DFT results

Task: estimate the r2SCAN+rVV10 result for a Si atom (in Cl3Si; bonded to 3 Cl, and to O of the surface) of reacted SiCl4 (split into Cl3Si (on Hf and O) and Cl (on Hf)) on bare monoclinic-phase HfO₂ (001) substrate (0.95 nm⁻² coverage) (remark: the surface is metastable, as it has a lower form; includes a rearrangement of the slab; other products may be lower).
Answer: shortest Si-Cl bond distance 2.01 Å, longest Si-Cl bond distance 2.08 Å, d(Si–O_surf) 1.60 Å and height h above the top non-H atom of the adsorbate-free slab 1.7 Å

Q: What does r2SCAN+rVV10 give for a Si atom (in Cl5Si2; bonded to 3 Cl and Si) of the adsorbed product of the step O-H* + Si2Cl6 → O-Si(SiCl3)Cl2* + HCl (SiCl3 = trichlorosilyl) on GaAs(110) fully covered with Ga-OH and As-H groups (one OH per top Ga, one H per top As) (0.74 nm⁻² coverage) (remark: the surface is metastable, as it has a lower form; the product may have lower forms)?
A: The shortest Si-Cl bond distance is 2.04 Å, the longest Si-Cl bond distance is 2.06 Å, the interatomic distance between bonded Si atoms is 2.34 Å and the height h above the top non-H atom of the adsorbate-free slab is 2.9 Å.

Q: What does r2SCAN+rVV10 give for a Si atom (in Cl5Si2; bonded to 3 Cl and Si) of the adsorbed product of the step O-H* + Si2Cl6 → O-Si(SiCl3)Cl2* + HCl (SiCl3 = trichlorosilyl) on alpha-quartz SiO₂(0001) bearing 9.7 geminal silanol groups per square nanometer (0.70 nm⁻² coverage) (remark: the product may have lower forms)?
A: The shortest Si-Cl bond distance is 2.03 Å, the longest Si-Cl bond distance is 2.05 Å, the interatomic distance between bonded Si atoms is 2.34 Å and the height h above the top non-H atom of the adsorbate-free slab is 3.0 Å.

Q: What does r2SCAN+rVV10 give for a Si atom (in Cl2Si; bonded to 2 Cl, and to 3 N of the surface) of the adsorbed product of the step SiCl3* → SiCl2* + Cl* (earlier: Si2Cl6 dissociates at its bond to SiCl3; SiCl3 = trichlorosilyl) on clean β-Si₃N₄(0001) slab (0.67 nm⁻² coverage) (remark: the surface is metastable, as it has a lower form; the product may have lower forms)?
A: The shortest Si-Cl bond distance is 2.00 Å, the longest Si-Cl bond distance is 2.31 Å, the minimum Si–N bond distance to the substrate is 1.84 Å, the largest Si(adsorbate)–N(surface) bond distance is 1.99 Å and the height h above the top non-H atom of the adsorbate-free slab is 0.3 Å.